First-principles data

According to r2SCAN+rVV10, the (100) surface plane of WPtCu (P4/nmm, tetragonal) (4.1-Å-thick slab) has a work function of 4.66 eV.
According to BLYP, the (100) surface plane of CdHg2SSe2 (Cmc21, orthorhombic) (19.2-Å-thick slab) (remark: doubtful: it includes the strain energy of another functional's geometry) has a surface energy of 0.03 J/m2.
According to HSE12, CrWN2 (Cm, monoclinic) has a largest spin moment on one atom of 3.041 μB.
At the hybrid DFT (HSE06) level, the (110) surface plane of Ag2SiAs2 (I-42d, tetragonal) (12.0-Å-thick slab) shows a calculated smallest direct gap of 1.598 eV.
According to DFT (r2SCAN), the (100) surface of BaGa2Ge2 (Cmcm) (8.8 Å film) has a work function of 3.28 eV.
According to hybrid DFT (HSE06), Ni6AgBi (P4/mmm, tetragonal) has a calculated band gap of 0.00 eV.
At the DFT-PBEsol level, a Sn substitutional on vanadium in trivanadium tetrasulfide (V3S4) (P63/m, hexagonal) (1-in-12 replacement) shows a substitution energy of 3.99 eV.
At the DFT (LDA) level, MgY2S3 (I4/mmm, tetragonal) (remark: doubtful: it includes the strain energy of another functional's geometry) shows an energy of formation of -1.99 eV/atom.
According to hybrid DFT (HSE06), a Sb substitutional on Se (site 4 of 4) in 4M-yttrium fluoroselenide (1-in-16 replacement) (remark: doubtful: the run may have ended in a false, metastable or unconverged electronic or spin state) has a calculated widest gap near the Fermi level of 1.601 eV and a calculated gap between filled and empty levels of 0.000 eV.
At the DFT (r2SCAN) level, a neutral vacancy on the Cs sublattice in CsKZnSn (Amm2, orthorhombic) (32 atoms/cell) shows a mean outward shift of the defect site's first shell of neighbours of -0.118 Å and a largest shift of a host atom of 0.499 Å.
At the DFT (r2SCAN) level, the (11-20) surface of Sc2InSe (P63/mmc) (5.4 Å film) shows a density of states within about 0.2 eV of the Fermi level of 0.843 states/eV per atom.
At the DFT (r2SCAN) level, a neutral vacancy on the B sublattice in LuIr3B2 (P6/mmm, hexagonal) (36 atoms/cell) shows a mean outward shift of the defect site's first shell of neighbours of 0.069 Å and a largest shift of a host atom of 0.196 Å.
According to DFT-PBEsol, BaCaZnBi2 (Cmc21, orthorhombic) has a shear modulus (Hill average) of 20.63 GPa, a Young's modulus (Hill average) of 51.73 GPa, a Poisson's ratio (Hill average) of 0.254, a longitudinal speed of sound in a polycrystal of 3.019 km/s, a transverse speed of sound in a polycrystal of 1.734 km/s and an elastic Debye temperature of 180.7 K.
According to r2SCAN+D3(BJ), LaAt3 (Cmcm, orthorhombic) has an energy of formation of -1.81 eV/atom.
At the DSH level, Sr2Ca2MgCdP4 (Cm) shows a calculated band gap of 1.98 eV.
According to DFT (r2SCAN), ZnInN (P4/nmm, tetragonal) has a calculated band gap of 0.00 eV.
At the TM level, a neutral Al vacancy (11-fold site) in HfCoAl5 (P4/mmm) (28-atom cell) shows a density of states within about 0.4 eV of the Fermi level of 0.358 states/eV per atom.
At the hybrid DFT (HSE06) level, Sr10TeSSe8 (Cmmm, orthorhombic) shows an energy of mixing from Sr5SSe4 and Sr5TeSe4 in the I4/mmm structure of 4.660 meV/atom.
According to r2SCAN-L, the (100) surface plane of Hf4NiGe (I422, tetragonal) (12.9-Å-thick slab) has a work function of 3.13 eV.
At the DFT-PBEsol level, a neutral Al-on-Zr antisite defect in Zr2VAl3 (R-3m, rhombohedral) (24 atoms/cell) shows a density of states within about 0.4 eV of the Fermi level of 0.814 states/eV per atom.
At the DFT-PBEsol level, PdAu8 (I4/mmm) shows a bulk modulus of 179 GPa.
At the DFT (r2SCAN) level, a neutral vacancy on the Ta sublattice (17-fold site) in Ta5BGe3 (P63/mcm, hexagonal) (36 atoms/cell) shows a density of states within about 0.4 eV of the Fermi level of 0.386 states/eV per atom.
According to hybrid DFT (HSE06), a neutral vacancy on the O sublattice (1-fold site) in SrFeCr2O8 (P-3m1, trigonal) (36 atoms/cell) has a density of states within about 0.4 eV of the Fermi level of 0.121 states/eV per atom, a spin polarisation near the Fermi level of -71.88 %, a net spin moment of the cell of 16 μB and a largest spin moment on one atom of 4.078 μB.
At the DFT (LDA) level, a neutral vacancy on the Cs sublattice (site 1 of 2) in CsC (P31m, trigonal) (carbon-rich, 36 atoms/cell) (remark: doubtful: it includes the strain energy of another functional's geometry) shows a defect formation energy of 3.78 eV.
According to SOGGA, the (11-20) surface plane of Cd3HgZnS5 (R3m, rhombohedral) (8.1-Å-thick slab) has an ionization energy of 5.80 eV.
At the hybrid DFT (HSE06) level, a N substitutional on S (next to 2 S) in KTlS3 (Cc, monoclinic) (1-in-18 replacement) shows a calculated widest gap near the Fermi level of 1.600 eV, a calculated gap between filled and empty levels of 1.600 eV, a net spin moment of the cell of 1 μB and a largest spin moment on one atom of 0.424 μB.
According to HSE06+D3, a 2D sheet of ScBr2I (C2/m, monoclinic) (layer count 1) has a calculated smallest direct gap of 3.901 eV.
At the DFT-PBEsol level, a neutral Co-on-Te antisite defect in La6CoTe2 (P31m, trigonal) (27 atoms/cell) shows a density of states within about 0.4 eV of the Fermi level of 1.191 states/eV per atom.
At the DFT-PBEsol level, a Sc substitutional on Hf in Sr2HfSnO6 (P21/c, monoclinic) (1-in-4 replacement) shows a substitution energy of 2.79 eV.
At the DFT (r2SCAN) level, a Cr substitutional on vanadium in V3Co (Pm-3n, cubic) (1-in-24 replacement) shows a lattice constant a of 4.609 Å, a mean distance from the doped site to its 14 nearest neighbours of 2.665 Å and a change in volume per atom of -0.457 %.
At the DFT-PBEsol level, the (11-20) surface of Sc4Zn3Al (R-3m) (9.4 Å film) shows a density of states within about 0.2 eV of the Fermi level of 1.126 states/eV per atom.
At the hybrid DFT (HSE06) level, SrCaMgPAs (Cmc21, orthorhombic) shows a calculated widest gap near the Fermi level of 1.870 eV and a calculated gap between filled and empty levels of 1.870 eV.